DFT results

At the r2SCAN level, AgLaBa<sub>2</sub>F<sub>8</sub> in I4/mmm shows a m<sub>e</sub>* of 0.66 m₀.
According to PBEsol, BaCsSbBr<sub>6</sub> in P312 has a m<sub>e</sub>* of 1.08 m₀.
At the TM level, ZnCa<sub>3</sub>N<sub>2</sub>O in P4/mmm shows a m<sub>e</sub>* of 1.04 m₀.
At the BEEF-vdW level, LiZnAs in R-3m shows a m<sub>e</sub>* of 0.07 m₀.
According to mTASK, AlInO<sub>3</sub> in P2<sub>1</sub>/m has a m<sub>e</sub>* of 0.39 m₀.
At the r2SCAN level, tetragonal MgAg2SiTe4 in I-42m shows a m<sub>e</sub>* of 0.15 m₀.
At the PBEsol+D3(BJ)+U level, Zn<sub>4</sub>Cd<sub>2</sub>SeTe<sub>5</sub> in P3m1 shows a m<sub>e</sub>* of 0.08 m₀.
According to PBEsol, GaAsSSe<sub>3</sub> in P1 has a m<sub>e</sub>* of 0.52 m₀.
At the PBEsol level, Sn<sub>3</sub>CdCaO<sub>8</sub> in Cm shows a m<sub>e</sub>* of 0.28 m₀.
At the HSE06 level, Pb<sub>4</sub>Br<sub>4</sub>ICl<sub>3</sub> in Cm shows a m<sub>e</sub>* of 0.64 m₀.
According to rev-vdW-DF2, KInSe2 in P-3m1 has a m<sub>e</sub>* of 0.13 m₀.
According to rev-vdW-DF2, PdO<sub>2</sub> in P6<sub>3</sub>mc has a m<sub>e</sub>* of 0.77 m₀.